Simulation summary

gas-phase dissociative ionization e⁻ + PGMEA → CH3OCH2C(CH3)OC(O)CH3 + H⁺ + 2 e⁻, parent molecule: 1-methoxy-2-propyl acetate by CCSD(T)//ωB97X-D3(BJ) → thermochemical threshold energy at 0 K 17.83 eV
gas-phase dissociative ionization e⁻ + PdCpH → PdCp + H⁺ + 2 e⁻ by CCSD(T)//ωB97X-D3(BJ) (remark: not checked against measurements; a structure keeps a stray imaginary mode) → thermochemical threshold energy at 0 K 16.18 eV
gas-phase ion-pair formation e⁻ + CoCp(CO)(NCMe) → CoCp(NCMe)⁻ + CO⁺ + e⁻, NCMe: acetonitrile by PBE0-D3(BJ)//ωB97X-D3(BJ) (remark: not checked against measurements; the double hybrid and the other functionals disagree; a ground state's spin is unsure) → thermochemical threshold energy at 0 K 14.15 eV
the gas-phase dissociative electron attachment e⁻ + Te(NH2)(NHtBu) → Te(NHtBu) + NH2⁻ by ωB97M-V//ωB97X-D3(BJ) (remark: not checked against measurements) → thermochemical threshold energy at 0 K 1.57 eV
gas-phase dissociative ionization e⁻ + Al(OH)(Me-amd)2 → Al(Me-amd)2 + OH⁺ + 2 e⁻, Me-amd: N,N'-dimethylacetamidinato by ωB97M-V//ωB97X-D3(BJ) (remark: not checked against measurements) → thermochemical threshold energy at 0 K 18.76 eV
the gas-phase dissociative ionization e⁻ + AsMe2(OtBu) → AsMe2 + OtBu⁺ (rearranged) + 2 e⁻ by r2SCAN-D4//ωB97X-D3(BJ) (remark: not checked against measurements) → thermochemical threshold energy at 0 K 8.84 eV
gas-phase dissociative ionization e⁻ + GaMe2(NMe3) → GaMe(NMe3) + CH3⁺ + 2 e⁻ by CCSD(T)//ωB97X-D3(BJ) (remark: not checked against measurements) → thermochemical threshold energy at 0 K 11.52 eV
gas-phase ion-pair formation e⁻ + Ta(NtBu)Br → TaBr⁻ + NtBu⁺ (rearranged) + e⁻ by CCSD(T)//ωB97X-D3(BJ) (remark: not checked against measurements; a ground state's spin is unsure) → thermochemical threshold energy at 0 K 10.96 eV